Cd2Si2Bi3Sb (C2, no. 5); DFT (r2SCAN); heat of formation: 0.15 eV per atom
YBiO2S (P3m1); RPA@r2SCAN (remark: doubtful: it includes the strain energy of another functional's geometry); heat of formation: -2.29 eV per atom
Al5NbTaTi (P4/mmm, no. 123); DFT-PBEsol; heat of formation: -0.34 eV per atom
Mo5Ta3 (Amm2, no. 38); DFT (LDA) (remark: doubtful: it includes the strain energy of another functional's geometry); heat of formation: -0.12 eV per atom
Au5InSb (P4/mmm); r2SCAN+rVV10; heat of formation: -0.01 eV per atom
ordered GaP0.25As0.25Sb0.5 (Amm2, no. 38); DFT-PBEsol; heat of formation: -0.19 eV per atom
AlAgPdPt (P4mm, no. 99); DFT (r2SCAN); heat of formation: -0.66 eV per atom
Cs2AgInCl6 double perovskite (Fm-3m); PBEsol+SOC (remark: doubtful: it includes the strain energy of another functional's geometry); heat of formation: -1.43 eV per atom
BiInCl6 (P312, no. 149); vdW-DF; heat of formation: -1.40 eV per atom
Mg3Rh2PdIn3 (P-62m); DFT (r2SCAN); heat of formation: -0.46 eV per atom
AgCu2Y3 (P4/mmm, no. 123); hybrid DFT (HSE06); heat of formation: -0.29 eV per atom
SnZrBa2O6 (Fm-3m, no. 225); hybrid DFT (HSE06) (remark: doubtful: it includes the strain energy of another functional's geometry); heat of formation: -2.91 eV per atom
Ba3Zn3AsP2H3 (R3); MACE-MPA-0 (machine-learned potential); heat of formation: -0.72 eV per atom
ZnAg2Sc3 (P4/mmm, no. 123); DFT (r2SCAN); heat of formation: -0.33 eV per atom
BaMnGa2Ge (P4/mmm); hybrid DFT (HSE06); heat of formation: 0.03 eV per atom
ZnPtMo (P4mm, no. 99); AM05; heat of formation: -0.22 eV per atom